Simulation summary

Mo7 Ti1 in P4/mmm; SG4; N(E) within ~0.4 eV of E_F 0.551 states/eV per atom
Hf2 Rh1 Ru1 in Fm-3m, palladium atom occupying a rhodium lattice site, 1 in 8; r²SCAN+rVV10; N(E) within ~0.4 eV of E_F 0.674 states/eV per atom
YZrAs in I4/mmm, neutral As-on-Y antisite, 30-atom cell; r2SCAN meta-GGA; N(E) within ~0.4 eV of E_F 0.759 states/eV per atom
Pd1 Se6 W1 Zr1, antimony atom occupying a selenium lattice site (site 4 of 6) in a sheet, 1 in 18; HSE06 hybrid DFT (remark: doubtful: the cell isn't fully relaxed); N(E) within ~0.4 eV of E_F 0.203 states/eV per atom
hcp elemental ruthenium in P6_3/mmc, substitutional magnesium dopant, 1 in 36; BEEF-vdW; N(E) within ~0.4 eV of E_F 0.878 states/eV per atom
Hf1 O4 Zn2 in Pbam, (010) surface, 14.4 Å film; DFT-LDA; EA 3.55 eV
ordered In0.8Ga0.2As in I-4, (100) surface, 9.5 Å film; MACE-MPA-0 (machine-learned potential); surface energy σ 0.68 J/m^2
C2 Hf3 O1 in C2/m; r2SCAN meta-GGA; minimum nearest-neighbour distance 2.204 Å
RbNiBr3 in P63/mmc, neutral F interstitial, 30-atom cell; DD-PBE0 (remark: not the ground state); M_tot per cell 11 μB
Cr1 Zn1 Zr2 in P4/mmm, (110) surface, 11.5 Å film; DFT-LDA; N(E) within ~0.2 eV of E_F 1.263 states/eV per atom; spin polarization near E_F -23.03 %; maximum site-projected spin moment 2.119 μB
Ba1 Ge2 Rh3 in P6/mmm; DFT (PBEsol); arithmetic mean of the Voigt and Reuss shear moduli 75.52 GPa; VRH-averaged elastic modulus E 192.4 GPa; c11 223.5 GPa; c12 67.54 GPa; c13 110.6 GPa; c33 277.6 GPa
Br2 Cs1 in I4/mmm, (110) surface, 13.8 Å film; HSE06 hybrid DFT; computed smallest valence-to-conduction band gap at the same k-point 3.205 eV